DFT results

| Compound | Space group | Case | Functional | Remark | Result |
|---|---|---|---|---|---|
| AlF* + H* → HF* + Al* on RuAl(100) (Al termination) | - | - | RPBE//rev-vdW-DF2 | this method puts whole depositions too far uphill | reaction energy (each species adsorbed separately) 1.74 eV |
| InGaZnO₄ (amorphous, 6.9 surface OH per nm²) | - | surface Ga atom (bonded to 3 O, and to O of the adsorbate; 1.2 Å below the adsorbate-free surface's top heavy atom) beside reacted MeOH (split into CH3O (on Ga) and H (on O)), at a coverage of 0.86/nm² | PBEsol ΔSCF on r2SCAN+rVV10 geometries | its lab check passed, but had no case like this; one small patch, and a learned potential made the glass; the surface is metastable, as it has a lower form; other products may be lower | core-level Ga 2p3/2 binding-energy shift (relative to the substrate's own line) 0.37 eV |
| gas-phase dissociation MoCp2F → MoCpF + Cp | - | - | ωB97M-V//ωB97X-D3(BJ) | not checked against measurements | bond dissociation energy at 0 K 3.41 eV |
| β-trisilicon tetranitride | - | Tiᵢ center, most stable configuration of each charge state | HSE | the supercell may bias an open shell's anisotropy; not checked against measurements | slope of the formation energy with tensile biaxial strain in the (001) plane (charge +1, Fermi level at the valence band top) -74 meV/%; slope of the formation energy with tensile strain under uniaxial stress along [100] (charge +1, Fermi level at the valence band top) -21 meV/% |
| gas-phase formation of the bare Al⁺ ion via e⁻ + Al(CF₃) → Al⁺ + CF₃ + 2e⁻ | - | - | PBE0-D3(BJ)//ωB97X-D3(BJ) | not checked against measurements | thermochemical threshold energy at 0 K 8.94 eV |
| BN | F-43m | S on N's site, charge +1, atom: B with 3 N at 1.53 Å and 1 S at 1.78 Å, 1.8 Å from the defect | r²SCAN | - | Bader charge of B (ground state) 2.13 e; change in the Bader charge of B (from the perfect crystal) -0.06 e |
| amorphous In-Ga-Zn oxide (In:Ga:Zn = 5:1:6) | - | In atom (neighbours O at 2.11, 2.13, 2.15 and 2.25 Å; H at 1.85 Å; nearest metal Ga at 3.20 Å; 1.65 Å from the defect) at an O vacancy holding one H (charge -1; as H on metal; the missing O was bonded to 4 In; nearest metals In at 1.7 Å, In at 2.2 Å, In at 2.3 Å, In at 2.6 Å and In at 3.7 Å) | r²SCAN | such values missed their lab check, which had only other elements; a learned potential made the glass; it may ionize in a larger cell; metals trap two of the electrons, and in HSE06 such forms are almost never as stable as charge +1 | quadrupole coupling C_Q of ¹¹⁵In 347 MHz; field-gradient asymmetry η 0.55 |
| reaction Rh(C2H4)2(Cp)* → Rh(cyclo[CCHCHCHCH])(C2H4)2* + H* on Rh(111) precovered with 5.1 H per nm² | - | cell cross-section 1.57 nm^2 | harmonic transition-state theory on optB88-vdW//rev-vdW-DF2 | the same calculation in rev-vdW-DF2 missed its lab check on clean surfaces' barriers; any barrier to entering the layer is left out; may be too fast, as any rise to the separated fragments isn't counted | log10 of the reaction probability per collision from the gas (300 °C, if the layer doesn't block it) 0.0 |
| LuNi₂Si₂ | I4/mmm | - | GGA-PBEsol | not checked against measurements | squared Drude plasma energy (along a) 21.2 eV²; squared Drude plasma energy (along c) 37.7 eV² |
| a-Ga-Zn-O (cation ratio Ga:Zn = 5:1) | - | Ga atom (bonded to 5 O; 3.92 Å from the defect) at an O vacancy holding one H (charge -1; as H on metal; the missing O was bonded to 2 Ga and 1 Zn; nearest metals Ga at 1.2 Å, Ga at 1.8 Å, Zn at 2.5 Å, Ga at 3.3 Å and Ga at 3.3 Å) | HSE06 on r2SCAN geometries | such values missed their lab check; a learned potential made the glass; metals trap two of the electrons, and in HSE06 such forms are almost never as stable as charge +1; the sign means little, as η is near 1 | quadrupole coupling C_Q of ⁷¹Ga 9.5 MHz |
| Ca-doped polar orthorhombic HfO₂ (Pca2₁) with Ca on 3.12% of cation sites and charge-compensating vacancies on 1.56% of O sites | - | ε = 0% (biaxial), (111) film, Hf₃₁CaO₆₃ SQS supercell, uniform P reversal, spacer and polar layers trading places | r2SCAN+rVV10 | another path to the same state is lower | volume per cation site (at the transition state) 34.72 Å³; calculated band gap (at the transition state) 4.26 eV |
| otherwise bare amorphous HfO₂ slab carrying 7.5 adsorbed HBr per nm² | - | reaction HBr(g) → HBr(surface, split or whole), 1.20 nm^2 surface supercell | r2SCAN+rVV10 | not checked against measurements; a rebuilt layer, which a real surface needn't reach; one patch of a glass that a learned potential made | mean reaction energy (from zero up to this coverage) -1.37 eV; mean reaction energy (from 5.0 per nm² up to this coverage) -0.79 eV |